Calculated properties

Task: estimate the LC-ωPBE-D3(BJ)/SMD//B3LYP-D4 result for F⁻-induced Si–Si bond scission in the silicon model cluster SiH2(SiH3)–SiH3 in water (with 6 extra explicit water molecules and 1 M etchant, via an associative route) (remark: this method missed its lab check).
Answer: Gibbs free energy of the reactant complex relative to the separated reactants at 25 °C 28.2 kJ/mol, ΔG_TS1 relative to the sum of the isolated reactants (Si–F bond making, T = 25 °C) 63.9 kJ/mol, relative free energy ΔG of the adduct IM1 at 25 °C (separated reactants taken as zero) 55.4 kJ/mol, Gibbs energy of the 2nd intermediate with respect to the infinitely separated reactants at 25 °C (bond ruptured, new group attached to the centre) 111.0 kJ/mol, Gibbs free energy of intermediate 3 (bond cleaved, new group on the central atom) relative to the separated reactants at 25 °C 106.5 kJ/mol and ΔG(TS4) vs. separated reactants (2 H transfers, 25 °C) 115.5 kJ/mol

Task: estimate the ωB97M-V/SMD//B3LYP-D4 result for the aqueous cleavage of the Si-O bond of SiF3-OSi(OH)3 (a cluster model of SiO2) by H3PO4 (2 further explicit waters, etchant at 1 mol/L, associative path) (remark: this method missed its lab check).
Answer: Gibbs free energy of the reactant complex relative to the separated reactants at 25 °C 11.4 kJ/mol, ΔG_TS1 relative to the sum of the isolated reactants (Si–O bond making, T = 25 °C) 13.2 kJ/mol, relative free energy ΔG of the adduct IM1 at 25 °C (separated reactants taken as zero) 0.1 kJ/mol, G_rel(TS2) at 25 °C (Si–O bond making, isolated reactants = 0) 25.9 kJ/mol, ΔG of the second intermediate vs. separated reactants (adduct, 25 °C) 13.0 kJ/mol and Gibbs free energy of TS3 (2 H transfers) relative to the separated reactants at 25 °C 46.6 kJ/mol

Q: What does ωB97M-V/SMD//B3LYP-D4 give for the aqueous cleavage of the Si-H bond of SiH-H on an edge of a ten-atom cage cut from silicon and capped with H, as on a (100) face (a cluster model of silicon) by water (helped by H3PO4) (adduct-free direct pathway, 1 M etchant, 3 added explicit waters) (remark: this method missed its lab check)?
A: The Gibbs free energy of the reactant complex relative to the separated reactants at 25 °C is 25.0 kJ/mol, the free energy change at 25 °C from the separate reactants to the transition state for Si-O bond making, Si-H bond breaking and 4 H transfers is 141.2 kJ/mol and the relative free energy of the product complex (PC) at 25 °C, with the sum of the isolated reactants set to zero is -17.1 kJ/mol.

Task: estimate the ωB97M-V/SMD//B3LYP-D4 result for the aqueous cleavage of the Zr-O bond of Zr(OH)3-OZr(OH)3 (a cluster model of ZrO2) by H3PO4 (1 further explicit water, etchant at 1 mol/L, a path on which the metal first binds the new group) (remark: this method missed its lab check; includes the metal's uptake of water; the metal may hold too few waters; forms with a further bridge, which can be much lower, were left out).
Answer: Gibbs free energy of the reactant complex relative to the separated reactants at 25 °C -39.8 kJ/mol, Gibbs free energy at 25 °C of intermediate Int1 (after the metal binds a new ligand other than water, before bond cleavage) referenced to the infinitely separated reactants -90.9 kJ/mol, free energy of the hydrogen-transfer transition state TS2 with respect to the isolated reactants at 25 °C -68.5 kJ/mol, second-intermediate free energy referenced to the free reactants (bond not yet broken, entering group other than water bonded to the metal, 25 °C) -88.0 kJ/mol, Gibbs free energy of TS3 (Zr-O bond formation) relative to the separated reactants at 25 °C -70.4 kJ/mol and Gibbs free energy of the third intermediate (bond intact, new non-water ligand on the metal) relative to the separated reactants at 25 °C -109.4 kJ/mol

Q: What does ωB97M-V/SMD//B3LYP-D4 give for the aqueous cleavage of the B-O bond of B(OH)2-OSi(OH)3 (a cluster model of borosilicate glass) by OH⁻ (4 further explicit waters, etchant at 1 mol/L, associative path) (remark: this method missed its lab check)?
A: The Gibbs free energy of the reactant complex relative to the separated reactants at 25 °C is -25.0 kJ/mol, the free energy of TS1 (B–O formation with H transfer) relative to the isolated reactants at 25 °C is 7.5 kJ/mol, the Gibbs free energy of the intermediate (adduct) relative to the separated reactants at 25 °C is -34.6 kJ/mol, the ΔG‡(TS2) with respect to the separated reactants for B–O bond scission at 25 °C is 6.2 kJ/mol and the relative free energy of the product complex (PC) at 25 °C, with the sum of the isolated reactants set to zero is -24.1 kJ/mol.

Q: What does LC-ωPBE-D3(BJ)/SMD//B3LYP-D4 give for the wet-etch step in which HCl in water breaks the Ga-O bond of the Ga2O3 cluster model GaF2(H2O)-OGa(OH)2(H2O) (pathway with the new ligand coordinating to the metal first, 3 additional explicit waters, preformed etchant complex at 1 mol/L) (remark: this method missed its lab check; includes the metal's uptake of water; the metal may hold too few waters; forms with a further bridge, which can be much lower, were left out)?
A: The Gibbs free energy of the reactant complex relative to the separated reactants at 25 °C is -42.1 kJ/mol, the ΔG_TS1 relative to the sum of the isolated reactants (Ga–Cl bond making, T = 25 °C) is -10.9 kJ/mol and the ΔG‡(TS2) with respect to the separated reactants for Ga–O bond scission at 25 °C is -15.4 kJ/mol.

Task: estimate the PBE0-D3(BJ)/SMD//B3LYP-D4 result for the H3PO4-assisted hydrolysis of the Si–N bond of Si(NH2)2-NH in the Si(NH2)2NH(SiH2NH)3 ring (a silicon nitride cluster model) in aqueous solution (with 3 extra explicit water molecules and 1 M etchant, via an associative route) (remark: this method missed its lab check).
Answer: Gibbs free energy of the reactant complex relative to the separated reactants at 25 °C -19.1 kJ/mol, ΔG_TS1 relative to the sum of the isolated reactants (Si–O bond making, T = 25 °C) 16.2 kJ/mol, relative free energy ΔG of the adduct IM1 at 25 °C (separated reactants taken as zero) -37.3 kJ/mol, Gibbs free energy of TS2 (2 H transfers) relative to the separated reactants at 25 °C -27.8 kJ/mol, ΔG of the second intermediate vs. separated reactants (adduct, 25 °C) -58.5 kJ/mol and Gibbs free energy of TS3 (Si-O bond formation) relative to the separated reactants at 25 °C -6.0 kJ/mol

Q: What does LC-ωPBE-D3(BJ)/SMD//B3LYP-D4 give for the aqueous cleavage of the Si-H bond of Si(OH)-H on an edge of a ten-atom cage cut from silicon and capped with H, as on a (100) face (a cluster model of silicon) by OH⁻ with N(CH3)4⁺ (microsolvated by 3 additional H2O, c(preassociated etchant) = 1 mol/L, associative path) (remark: this method missed its lab check)?
A: The Gibbs free energy of the reactant complex relative to the separated reactants at 25 °C is -18.7 kJ/mol, the ΔG_TS1 relative to the sum of the isolated reactants (Si–O bond making, T = 25 °C) is 28.7 kJ/mol, the Gibbs free energy of the intermediate (adduct) relative to the separated reactants at 25 °C is 8.8 kJ/mol, the Gibbs free energy of TS2 (Si–H bond cleavage with H transfer) relative to the separated reactants at 25 °C is 32.2 kJ/mol and the relative free energy of the product complex (PC) at 25 °C, with the sum of the isolated reactants set to zero is -91.2 kJ/mol.

Q: What does ωB97M-V/SMD//B3LYP-D4 give for the splitting of the silicon–hydrogen bond of SiH(SiH3)(OH)–H (a cluster mimicking silicon) by the F⁻ anion in water (with 3 extra explicit water molecules and 1 M etchant, via an associative route) (remark: this method missed its lab check)?
A: The Gibbs free energy of the reactant complex relative to the separated reactants at 25 °C is 21.9 kJ/mol, the Gibbs free energy of the intermediate (adduct) relative to the separated reactants at 25 °C is 30.4 kJ/mol, the ΔG(separated reactants → TS2) at 25 °C (2 H transfers with Si–H bond breaking) is 84.9 kJ/mol and the relative free energy of the product complex (PC) at 25 °C, with the sum of the isolated reactants set to zero is -43.6 kJ/mol.

Task: estimate the PBE0-D3(BJ)/SMD//B3LYP-D4 result for the aqueous reaction of HF with WO2(OH)-NHWO2OH (a model cluster for the oxidised surface of tungsten nitride) that breaks the W–N bond (extra explicit waters: 3, etchant: 1 M, path: new group binds to the metal first) (remark: this method missed its lab check; includes the metal's uptake of water; the metal may hold too few waters; forms with a further bridge, which can be much lower, were left out).
Answer: Gibbs free energy of the reactant complex relative to the separated reactants at 25 °C -19.3 kJ/mol, ΔG_TS1 relative to the sum of the isolated reactants (W–F bond making, T = 25 °C) -4.4 kJ/mol, free energy at 25 °C of the intermediate with the bond unbroken and a new non-aqua ligand on the metal centre, relative to the isolated reactants -7.7 kJ/mol and relative free energy of the product complex (PC) at 25 °C, with the sum of the isolated reactants set to zero -100.5 kJ/mol

Task: estimate the ωB97M-V/SMD//B3LYP-D4 result for In-P bond oxidation in an aqueous medium with H2O2 as the oxidizing agent (InP represented by an In(OH)2(H2O)-PH2 cluster) (explicit solvation by 2 extra waters, 1 molar etchant, oxidation in more than one elementary step) (remark: this method missed its lab check; includes the metal's uptake of water; the metal may hold too few waters).
Answer: Gibbs free energy of the reactant complex relative to the separated reactants at 25 °C -11.5 kJ/mol, free energy of the first intermediate with respect to the isolated reactants, after oxidant splitting with the bond intact and no new non-aqua group on the metal, 25 °C -316.1 kJ/mol, Gibbs energy of the second intermediate relative to the separated reactants (with the bond whole and a new group other than water on the metal after the oxidant has split, 25 °C) -324.2 kJ/mol, Gibbs free energy of TS3 (2 H transfers) relative to the separated reactants at 25 °C -295.6 kJ/mol, Gibbs energy of the third intermediate relative to the separated reactants (with the bond whole and a new group other than water on the metal after the oxidant has split, 25 °C) -321.4 kJ/mol and G_rel (TS4, In-O formation, 25 °C, zero at separated reactants) -310.1 kJ/mol

Task: estimate the LC-ωPBE-D3(BJ)/SMD//B3LYP-D4 result for NH4⁺-assisted cleavage by F⁻ of the Si–O bond in a Si(OH)F2-OSi(OH)3 cluster representing SiO2 in water (microsolvated by 3 additional H2O, c(preassociated etchant) = 1 mol/L, associative path) (remark: this method missed its lab check).
Answer: Gibbs free energy of the reactant complex relative to the separated reactants at 25 °C -2.4 kJ/mol, ΔG_TS1 relative to the sum of the isolated reactants (Si–F bond making, T = 25 °C) 21.1 kJ/mol, relative free energy ΔG of the adduct IM1 at 25 °C (separated reactants taken as zero) -22.0 kJ/mol, G_rel(TS2) at 25 °C (Si–O bond making, isolated reactants = 0) 18.6 kJ/mol, ΔG of the second intermediate vs. separated reactants (adduct, 25 °C) 7.9 kJ/mol and Gibbs free energy of TS3 (3 H transfers) relative to the separated reactants at 25 °C 38.7 kJ/mol

Task: estimate the r²SCAN-D4/SMD//B3LYP-D4 result for aqueous-phase H2F3⁻ attack cleaving the Si–O linkage of a Si(OH)3-OAs(OH)2 cluster representing arsenic-doped oxide (with 3 extra explicit water molecules and 1 M etchant, via an associative route) (remark: this method missed its lab check).
Answer: Gibbs free energy of the reactant complex relative to the separated reactants at 25 °C -8.5 kJ/mol, free energy of TS1 (Si–F formation with H transfer) relative to the isolated reactants at 25 °C 40.5 kJ/mol, relative free energy ΔG of the adduct IM1 at 25 °C (separated reactants taken as zero) 14.1 kJ/mol, free energy of the hydrogen-transfer transition state TS2 with respect to the isolated reactants at 25 °C 18.5 kJ/mol, ΔG of the second intermediate vs. separated reactants (adduct, 25 °C) 13.1 kJ/mol and relative free energy of the product complex (PC) at 25 °C, with the sum of the isolated reactants set to zero -14.6 kJ/mol

Task: estimate the r²SCAN-D4/SMD//B3LYP-D4 result for the aqueous cleavage of the In-O bond of InCl2(H2O)-OIn(OH)2(H2O) (a cluster model of In2O3) by H3PO4 (3 further explicit waters, etchant at 1 mol/L, a path on which the metal first binds the new group) (remark: this method missed its lab check; includes the metal's uptake of water; the metal may hold too few waters; forms with a further bridge, which can be much lower, were left out).
Answer: Gibbs free energy of the reactant complex relative to the separated reactants at 25 °C -64.6 kJ/mol, free energy at 25 °C of the intermediate with the bond unbroken and a new non-aqua ligand on the metal centre, relative to the isolated reactants -108.2 kJ/mol, G_rel of transition state 2 (H transfer and In–O bond rupture, 25 °C, zero at the isolated reactants) -76.8 kJ/mol and relative free energy of the product complex (PC) at 25 °C, with the sum of the isolated reactants set to zero -90.0 kJ/mol

Q: What does DLPNO-CCSD(T)/CBS//B3LYP-D4 plus ωB97M-V/SMD solvation give for the aqueous cleavage of the Si-Si bond of SiH(SiH3)F-SiH3 (a cluster model of silicon) by water (helped by NH3) (3 further explicit waters, etchant at 1 mol/L, associative path) (remark: this method missed its lab check)?
A: The Gibbs free energy of the reactant complex relative to the separated reactants at 25 °C is 30.1 kJ/mol, the free energy of TS1 (Si–O formation with H transfer) relative to the isolated reactants at 25 °C is 39.7 kJ/mol, the Gibbs free energy of the intermediate (adduct) relative to the separated reactants at 25 °C is 31.3 kJ/mol, the ΔG(TS2) vs. separated reactants (Si-Si breaks, H transfer, 25 °C) is 59.6 kJ/mol and the relative free energy of the product complex (PC) at 25 °C, with the sum of the isolated reactants set to zero is -80.6 kJ/mol.

Q: What does PBE0-D3(BJ)/SMD//B3LYP-D4 give for F⁻-assisted Ge–Si bond oxidation by H2O2 in water for the Ge(OH)3-SiH3 cluster model of SiGe (stepwise oxidation mechanism, with 3 additional explicit waters, etchant as a preformed complex at 1 M) (remark: this method missed its lab check)?
A: The Gibbs free energy of the reactant complex relative to the separated reactants at 25 °C is 4.4 kJ/mol, the ΔG_TS1 relative to the sum of the isolated reactants (Si–F bond making, T = 25 °C) is 39.7 kJ/mol, the IM1 Gibbs energy minus the sum of the isolated reactant Gibbs energies (bond unbroken, T = 25 °C) is 18.3 kJ/mol, the ΔG‡(TS2) with respect to the separated reactants for Ge–Si bond scission at 25 °C is 31.8 kJ/mol, the second-intermediate free energy ΔG measured from the separate reactants at 25 °C (bond ruptured, nothing bound in its place) is -6.7 kJ/mol and the third transition-state free energy at 25 °C for silicon–oxygen bond formation with hydrogen transfer, referenced to infinitely separated reactants is 9.1 kJ/mol.

Task: estimate the DLPNO-CCSD(T)/CBS//B3LYP-D4 plus ωB97M-V/SMD solvation result for Al-N bond oxidation in an aqueous medium with H2O2 as the oxidizing agent (AlN represented by an AlCl2(H2O)-NH2 cluster) (explicit solvation by 3 extra waters, 1 molar etchant, oxidation in more than one elementary step) (remark: this method missed its lab check; includes the metal's uptake of water; the metal may hold too few waters).
Answer: Gibbs free energy of the reactant complex relative to the separated reactants at 25 °C 4.6 kJ/mol, free energy of TS1 (Al–O formation with H transfer) relative to the isolated reactants at 25 °C 63.5 kJ/mol, free energy at 25 °C of the intermediate with the bond unbroken and a new non-aqua ligand on the metal centre, relative to the isolated reactants 9.5 kJ/mol, G(TS2) − G(separated reactants), N–O forms, Al–N breaks, O–O breaks, 2 H transfers, 25 °C 164.5 kJ/mol and relative free energy of the product complex (PC) at 25 °C, with the sum of the isolated reactants set to zero -93.5 kJ/mol

Task: estimate the LC-ωPBE-D3(BJ)/SMD//B3LYP-D4 result for the aqueous cleavage of the Si-O bond of Si(NH2)(OH)2-OSiH3 (a cluster model of silicon oxynitride) by H3PO4 with H3O⁺ (3 further explicit waters, etchant at 1 mol/L, its parts already together, associative path) (remark: this method missed its lab check).
Answer: Gibbs free energy of the reactant complex relative to the separated reactants at 25 °C -11.0 kJ/mol, ΔG_TS1 relative to the sum of the isolated reactants (Si–O bond making, T = 25 °C) 18.3 kJ/mol, relative free energy ΔG of the adduct IM1 at 25 °C (separated reactants taken as zero) -5.0 kJ/mol, G_rel(TS2) at 25 °C (Si–O bond making, isolated reactants = 0) 33.3 kJ/mol, ΔG of the second intermediate vs. separated reactants (adduct, 25 °C) -7.7 kJ/mol and free energy of the H-transfer transition state TS3 relative to the isolated reactants at 25 °C -7.8 kJ/mol

Q: What does r²SCAN-D4/SMD//B3LYP-D4 give for Si–N bond cleavage by F⁻ in the silicon nitride cluster model Si(NH2)2(OH)-NHSiH3 in aqueous solution (with 6 extra explicit water molecules and 1 M etchant, via an associative route) (remark: this method missed its lab check)?
A: The Gibbs free energy of the reactant complex relative to the separated reactants at 25 °C is 5.3 kJ/mol, the ΔG_TS1 relative to the sum of the isolated reactants (Si–F bond making, T = 25 °C) is 24.8 kJ/mol, the relative free energy ΔG of the adduct IM1 at 25 °C (separated reactants taken as zero) is 17.1 kJ/mol, the free energy of the hydrogen-transfer transition state TS2 with respect to the isolated reactants at 25 °C is 39.5 kJ/mol, the ΔG of the second intermediate vs. separated reactants (adduct, 25 °C) is 38.5 kJ/mol and the relative free energy of the product complex (PC) at 25 °C, with the sum of the isolated reactants set to zero is -28.1 kJ/mol.

Task: estimate the DLPNO-CCSD(T)/CBS//B3LYP-D4 plus ωB97M-V/SMD solvation result for the wet-etch scission of the Si-Si bond of the boron-doped silicon model cluster SiF3-SiH2BH3⁻ by OH⁻ (with 3 extra explicit water molecules and 1 M etchant, via an associative route) (remark: this method missed its lab check; continuum solvation is poor at so high a charge).
Answer: Gibbs free energy of the reactant complex relative to the separated reactants at 25 °C 36.7 kJ/mol, Gibbs free energy of the intermediate (adduct) relative to the separated reactants at 25 °C -27.8 kJ/mol, ΔG(TS2) vs. separated reactants (Si-Si breaks, H transfer, 25 °C) 94.8 kJ/mol and relative free energy of the product complex (PC) at 25 °C, with the sum of the isolated reactants set to zero -152.5 kJ/mol

Task: estimate the PBE0-D3(BJ)/SMD//B3LYP-D4 result for the wet-etch step in which H3PO4 in water breaks the Zr-O bond of the ZrO2 cluster model ZrF3-OZr(OH)3 (extra explicit waters: 3, etchant: 1 M, path: new group binds to the metal first) (remark: this method missed its lab check; includes the metal's uptake of water; the metal may hold too few waters; forms with a further bridge, which can be much lower, were left out).
Answer: Gibbs free energy of the reactant complex relative to the separated reactants at 25 °C -88.2 kJ/mol, ΔG_TS1 relative to the sum of the isolated reactants (Zr–O bond making, T = 25 °C) -71.9 kJ/mol and free energy of the hydrogen-transfer transition state TS2 with respect to the isolated reactants at 25 °C -91.0 kJ/mol

Q: What does ωB97M-V/C-PCM//B3LYP-D4 give for the aqueous cleavage of the Si-O bond of SiF3-OSiH3 (a cluster model of SiO2) by acid hydrolysis with H3O⁺ (no further explicit waters, etchant at 1 mol/L, associative path) (remark: this method missed its lab check; a structure keeps a stray imaginary mode; with so few waters the separated reactants lie too high, so the etchant seems too reactive)?
A: The Gibbs free energy of the reactant complex relative to the separated reactants at 25 °C is 31.9 kJ/mol.

Q: What does DLPNO-CCSD(T)/CBS//B3LYP-D4 plus ωB97M-V/SMD solvation give for neutral Si–N hydrolysis of Si(NH2)3-NH2 (Si3N4 cluster model) in water (associative path, 1 extra explicit water, pure water) (remark: this method missed its lab check)?
A: The Gibbs free energy of the reactant complex relative to the separated reactants at 25 °C is 16.9 kJ/mol, the G_rel of the 1st TS (Si–O formation with 2-fold H transfer, 25 °C, separated reactants as reference) is 98.2 kJ/mol, the Gibbs free energy of the intermediate (adduct) relative to the separated reactants at 25 °C is 5.4 kJ/mol and the relative free energy of the product complex (PC) at 25 °C, with the sum of the isolated reactants set to zero is -36.0 kJ/mol.

Q: What does r²SCAN-D4/SMD//B3LYP-D4 give for the oxidative attack of HO2⁻ on the Si–Si bond of the Si(SiH3)(OH)2–SiH3 cluster model of Si in water (explicit solvation by 6 extra waters, 1 molar etchant, oxidation in more than one elementary step) (remark: this method missed its lab check)?
A: The Gibbs free energy of the reactant complex relative to the separated reactants at 25 °C is -21.6 kJ/mol, the ΔG_TS1 relative to the sum of the isolated reactants (Si–O bond making, T = 25 °C) is 14.8 kJ/mol, the Gibbs free energy of the intermediate (adduct) relative to the separated reactants at 25 °C is -7.9 kJ/mol, the G(TS2) − G(separated reactants) for Si–O bond making, Si–Si and O–O bond breaking and H transfer at 25 °C is -18.1 kJ/mol and the relative free energy of the product complex (PC) at 25 °C, with the sum of the isolated reactants set to zero is -549.8 kJ/mol.